| compound | symmetry | theory | ⟨q_Bader⟩(Nb) [e] | ⟨q_Bader⟩(Mo) [e] | ⟨q_Bader⟩(Zn) [e] |
|---|---|---|---|---|---|
| tetragonal Nb14MoZn | P4/mmm, #123 | r2SCAN meta-GGA | 0.10 | -0.66 | -0.71 |